Relaxed structures from a DFT study of N on Se's site next to a vacancy of Se in ZnSe (F-43m)

They can include metastable forms, forms that only their symmetry keeps from distorting, and reference structures, such as a clean host or a free molecule. Many lattices were held, and may come from another functional. Learned potentials proposed many of the starting structures, and made any amorphous part.

A supercell with the defect (1 N, 30 Se and 32 Zn atoms, charge -1), relaxed in r2SCAN:
63
Lattice="0 11.333 0 -11.333 0 0 0 0 11.333" pbc="T T T"
Zn -8.465 2.783 0.025
Zn -0.001 5.641 0.016
Zn -11.309 0.007 0.07
Zn -8.436 8.593 0.094
Zn -3.009 2.542 0.176
Zn -5.4 0.306 0.281
N -4.18 1.444 1.347
Se -6.998 4.195 1.431
Se -1.45 4.194 1.391
Se -9.881 7.081 1.44
Se -4.254 7.118 1.421
Se -9.819 1.391 1.533
Se -1.479 9.991 1.455
Se -7.042 10.13 1.52
Zn -5.101 2.85 2.268
Zn -3.114 0.306 2.567
Zn -11.322 2.845 2.838
Zn -2.804 5.673 2.818
Zn -0.008 8.547 2.824
Zn -5.665 8.591 2.832
Zn -8.47 5.613 2.88
Zn -8.266 0.241 3.262
Se -1.466 1.399 4.177
Se -4.265 4.195 4.166
Se -7.071 7.111 4.239
Se -4.352 10.13 4.209
Se -9.798 4.111 4.288
Se -1.414 7.104 4.26
Se -9.894 9.952 4.265
Zn -6.096 0.243 5.431
Zn -8.216 2.279 5.384
Zn -2.858 2.783 5.632
Zn -11.289 5.59 5.633
Zn -5.713 5.613 5.638
Zn -2.928 8.592 5.604
Zn -0.046 -0.001 5.659
Zn -8.521 8.498 5.689
Se -4.367 1.392 6.986
Se -7.121 4.111 6.966
Se -4.273 7.08 7.049
Se -9.899 1.39 7.066
Se -1.43 4.222 7.058
Se -9.92 7.047 7.087
Se -1.455 9.912 7.08
Se -7.097 9.952 7.061
Zn -8.492 -0.001 8.546
Zn -2.904 0.007 8.475
Zn -5.671 2.845 8.489
Zn -0.004 2.817 8.504
Zn -8.467 5.59 8.456
Zn -2.847 5.641 8.502
Zn -5.657 8.547 8.507
Zn -0.007 8.494 8.507
Se -1.439 1.396 9.938
Se -9.891 4.222 9.931
Se -7.094 7.104 9.913
Se -1.425 7.076 9.926
Se -7.01 1.399 9.965
Se -4.224 4.194 9.95
Se -9.913 9.912 9.955
Se -4.288 9.991 9.979
Zn -5.65 5.674 11.303
Zn -2.831 8.548 11.33

A supercell with the defect (1 N, 30 Se and 32 Zn atoms, charge -1), relaxed in HSE06:
63
Lattice="0 11.333 0 -11.333 0 0 0 0 11.333" pbc="T T T"
Zn -8.465 2.782 0.025
Zn 0 5.64 0.019
Zn -11.306 0.009 0.069
Zn -8.432 8.592 0.094
Zn -3.007 2.53 0.176
Zn -5.4 0.305 0.282
N -4.183 1.443 1.35
Se -6.998 4.193 1.433
Se -1.452 4.189 1.389
Se -9.881 7.081 1.44
Se -4.252 7.118 1.419
Se -9.818 1.391 1.535
Se -1.479 9.994 1.455
Se -7.042 10.129 1.518
Zn -5.109 2.843 2.276
Zn -3.116 0.305 2.568
Zn -11.322 2.846 2.842
Zn -2.803 5.673 2.814
Zn -0.009 8.549 2.82
Zn -5.663 8.589 2.831
Zn -8.467 5.614 2.878
Zn -8.268 0.235 3.248
Se -1.467 1.395 4.177
Se -4.266 4.194 4.165
Se -7.071 7.111 4.239
Se -4.352 10.13 4.21
Se -9.799 4.116 4.291
Se -1.415 7.105 4.258
Se -9.894 9.951 4.262
Zn -6.087 0.24 5.431
Zn -8.225 2.309 5.393
Zn -2.859 2.782 5.633
Zn -11.293 5.597 5.634
Zn -5.71 5.614 5.636
Zn -2.928 8.593 5.601
Zn -0.044 -0.001 5.657
Zn -8.522 8.499 5.689
Se -4.37 1.391 6.984
Se -7.123 4.116 6.966
Se -4.273 7.08 7.05
Se -9.898 1.392 7.066
Se -1.432 4.222 7.058
Se -9.921 7.048 7.088
Se -1.455 9.91 7.08
Se -7.095 9.952 7.061
Zn -2.905 0.008 8.472
Zn -5.673 2.846 8.489
Zn -0.004 2.817 8.504
Zn -8.467 5.596 8.459
Zn -2.852 5.639 8.502
Zn -5.655 8.549 8.509
Zn -0.009 8.493 8.509
Zn -8.49 11.331 8.545
Se -1.438 1.394 9.936
Se -9.89 4.222 9.932
Se -7.091 7.104 9.915
Se -1.425 7.073 9.926
Se -7.009 1.395 9.967
Se -4.222 4.189 9.953
Se -9.912 9.91 9.956
Se -4.289 9.992 9.98
Zn -5.647 5.672 11.305
Zn -2.826 8.549 11.327

A supercell with the defect (1 N, 30 Se and 32 Zn atoms, charge -1), relaxed in PBEsol:
63
Lattice="0 11.333 0 -11.333 0 0 0 0 11.333" pbc="T T T"
Zn -8.463 2.784 0.026
Zn 0 5.639 0.019
Zn -11.309 0.008 0.068
Zn -8.437 8.589 0.093
Zn -3.008 2.54 0.175
Zn -5.401 0.311 0.284
N -4.178 1.446 1.345
Se -6.995 4.203 1.422
Se -1.451 4.19 1.39
Se -9.881 7.081 1.441
Se -4.252 7.123 1.42
Se -9.823 1.395 1.533
Se -1.481 9.997 1.455
Se -7.041 10.13 1.517
Zn -5.088 2.867 2.255
Zn -3.117 0.311 2.569
Zn -11.32 2.85 2.845
Zn -2.802 5.678 2.81
Zn -0.014 8.545 2.819
Zn -5.666 8.591 2.834
Zn -8.468 5.61 2.88
Zn -8.286 0.225 3.247
Se -1.466 1.398 4.176
Se -4.256 4.203 4.162
Se -7.071 7.111 4.238
Se -4.351 10.131 4.209
Se -9.794 4.109 4.293
Se -1.414 7.105 4.258
Se -9.899 9.948 4.266
Zn -8.216 2.266 5.386
Zn -6.084 0.228 5.451
Zn -2.859 2.784 5.631
Zn -11.29 5.593 5.634
Zn -5.713 5.611 5.636
Zn -2.927 8.589 5.605
Zn -8.523 8.496 5.69
Zn -0.046 11.331 5.66
Se -4.366 1.395 6.99
Se -7.125 4.11 6.963
Se -4.273 7.08 7.049
Se -9.901 1.389 7.068
Se -1.43 4.222 7.057
Se -9.921 7.048 7.088
Se -7.098 9.947 7.066
Se -1.457 9.911 7.08
Zn -2.902 0.008 8.476
Zn -0.006 2.817 8.507
Zn -5.677 2.85 8.488
Zn -8.467 5.593 8.458
Zn -2.851 5.638 8.501
Zn -5.652 8.546 8.514
Zn -0.011 8.491 8.51
Zn -8.493 11.33 8.546
Se -1.44 1.396 9.939
Se -9.89 4.222 9.931
Se -7.091 7.105 9.914
Se -1.427 7.072 9.927
Se -7.009 1.397 9.966
Se -4.223 4.191 9.951
Se -9.914 9.911 9.956
Se -4.287 9.996 9.981
Zn -5.642 5.679 11.302
Zn -2.827 8.55 11.328

A supercell with the defect (1 N, 30 Se and 32 Zn atoms, charge -1), relaxed in RPBE:
63
Lattice="0 11.333 0 -11.333 0 0 0 0 11.333" pbc="T T T"
Zn -8.471 2.774 0.028
Zn -0.001 5.64 0.022
Zn -11.303 0.008 0.078
Zn -8.43 8.596 0.1
Zn -3.009 2.534 0.176
Zn -5.414 0.296 0.28
N -4.186 1.433 1.354
Se -7.009 4.189 1.444
Se -1.453 4.186 1.387
Se -9.877 7.079 1.44
Se -4.253 7.115 1.42
Se -1.483 9.993 1.463
Se -7.049 10.141 1.526
Se -9.806 1.381 1.552
Zn -5.123 2.833 2.291
Zn -3.113 0.296 2.582
Zn -11.317 2.847 2.841
Zn -2.809 5.665 2.822
Zn -0.002 8.55 2.821
Zn -5.661 8.592 2.828
Zn -8.471 5.615 2.887
Zn -8.213 0.282 3.293
Se -1.464 1.392 4.176
Se -4.277 4.189 4.177
Se -7.071 7.12 4.238
Se -9.878 9.969 4.246
Se -4.359 10.141 4.216
Se -9.784 4.101 4.301
Se -1.411 7.104 4.261
Zn -6.128 0.283 5.38
Zn -8.189 2.281 5.357
Zn -2.861 2.774 5.638
Zn -11.289 5.59 5.634
Zn -5.719 5.615 5.639
Zn -2.934 8.596 5.597
Zn -8.523 8.513 5.69
Zn -0.035 11.331 5.657
Se -4.386 1.381 6.973
Se -7.134 4.102 6.952
Se -4.274 7.079 7.046
Se -7.079 9.968 7.046
Se -9.884 1.405 7.051
Se -1.434 4.219 7.057
Se -9.919 7.051 7.085
Se -1.455 9.912 7.077
Zn -2.913 0.008 8.469
Zn -5.675 2.848 8.485
Zn -0.001 2.815 8.501
Zn -8.467 5.59 8.456
Zn -2.855 5.639 8.501
Zn -5.655 8.549 8.503
Zn -0.009 8.494 8.509
Zn -8.49 11.331 8.535
Se -1.436 1.392 9.935
Se -9.89 4.22 9.934
Se -7.095 7.103 9.912
Se -1.426 7.072 9.926
Se -7.01 1.392 9.965
Se -4.22 4.186 9.954
Se -9.911 9.912 9.954
Se -4.296 9.993 9.983
Zn -5.654 5.665 11.309
Zn -2.828 8.548 11.328
